Simulation summary

We ran PBE0-D3(BJ)/SMD//B3LYP-D4 on Si–C bond cleavage by aqueous OH⁻ in the low-k organosilicate cluster model Si(OH)3-CH3 (associative attack at 1 molar etchant, with 4 more water molecules included explicitly) (remark: this method missed its lab check; B3LYP-D4 and ωB97M-V disagree, so the saddle may be misplaced) and found that its Gibbs free energy barrier at 25 °C (largest rise from the reactants or any preceding minimum) is 137.9 kJ/mol and its log10 of the Eyring rate constant per bond (s⁻¹) at 25 °C and 1 M etchant is -11.4.
We ran ωB97M-V/C-PCM//B3LYP-D4 on the aqueous cleavage of the Zr-O bond of Zr(OH)3-OZr(OH)3 (a cluster model of ZrO2) by two HF (3 further explicit waters, etchant at 1 mol/L, its parts already together, an alternative to the lowest path found, a path on which the metal first binds the new group) (remark: this method missed its lab check; the metal has fewer neighbors than in many solids, so may react far more easily than its film; the metal may hold too few waters; ωB97M-V's barriers on metals are below measured ones; forms with a further bridge, which can be much lower, were left out) and found that its Gibbs free energy barrier at 25 °C (largest rise from the reactants or any preceding minimum) is 66.5 kJ/mol.
We ran ωB97M-V/C-PCM//B3LYP-D4 on the aqueous cleavage of the Si-N bond of Si(OPO(OH)2)(OH)2-NHSiH3 (a cluster model of nitride in phosphoric acid) by OH⁻ with N(CH3)4⁺ (with 3 extra waters treated explicitly, 1 mol L⁻¹ preassembled etchant, via an associative path other than the lowest path identified) (remark: this method missed its lab check; ωB97M-V's Si-N barriers are far below those from measured etch rates) and found that its Gibbs free energy barrier at 25 °C (largest rise from the reactants or any preceding minimum) is 68.3 kJ/mol.
When the aqueous cleavage of the Ge-Si bond of Ge(OH)-Si at a corner of a ten-atom cage cut from silicon and capped with H, as on a (111) face, with Si elsewhere (a cluster model of SiGe) by F⁻ (plus 3 explicit H2O, etchant conc. 1 M, proceeding associatively on a path other than the lowest found) is calculated with ωB97M-V/SMD//B3LYP-D4 (remark: this method missed its lab check; ωB97M-V's barriers for Ge and SiGe are far above those from measured etch rates), the Gibbs free energy barrier at 25 °C (largest rise from the reactants or any preceding minimum) is 152.5 kJ/mol.
We ran ωB97M-V/SMD//B3LYP-D4 on the breaking of the Ti-O bond in a cluster model of TiO2, Ti(OH)2F-OTi(OH)3, on reaction with OH⁻ in the aqueous phase (3 extra explicit H2O, [etchant] = 1 M, hydrolysis pathway) (remark: this method missed its lab check; the metal has fewer neighbors than in many solids, so may react far more easily than its film; the metal may hold too few waters; ωB97M-V's barriers on metals are below measured ones; forms with a further bridge, which can be much lower, were left out) and found that its Gibbs free energy barrier at 25 °C (largest rise from the reactants or any preceding minimum) is 35.9 kJ/mol and its log10 of the Eyring rate constant per bond (s⁻¹) at 25 °C and 1 M etchant is 6.5.
We ran ωB97M-V/C-PCM//B3LYP-D4 on the scission of the Si–Si bond in the Si native oxide model cluster SiH(OSiH3)2-SiH3 by aqueous NH2O⁻ (associative attack at 1 molar etchant, with 3 more water molecules included explicitly) (remark: this method missed its lab check) and found that its Gibbs free energy barrier at 25 °C (largest rise from the reactants or any preceding minimum) is 29.7 kJ/mol and its log10 of the Eyring rate constant per bond (s⁻¹) at 25 °C and 1 M etchant is 7.6.
We ran DLPNO-CCSD(T)/CBS//B3LYP-D4 plus ωB97M-V/SMD solvation on OH⁻ attack on the Si-O bond of Si(OH)2F-OH in water (associative attack at 1 molar etchant, with 3 more water molecules included explicitly) (remark: this method missed its lab check) and found that its Gibbs free energy barrier at 25 °C (largest rise from the reactants or any preceding minimum) is 54.5 kJ/mol and its log10 of the Eyring rate constant per bond (s⁻¹) at 25 °C and 1 M etchant is 3.3.
When the cleavage of the Si–Si bond in the Si cluster model Si(SiH3)(OH)2-SiH3 by aqueous F⁻ (1 extra explicit H2O, 1 M etchant, associative mechanism) is calculated with ωB97M-V/C-PCM//B3LYP-D4 (remark: this method missed its lab check; with so few waters the barrier may be far off), the Gibbs free energy barrier at 25 °C (largest rise from the reactants or any preceding minimum) is 18.4 kJ/mol and the log10 of the Eyring rate constant per bond (s⁻¹) at 25 °C and 1 M etchant is 9.6.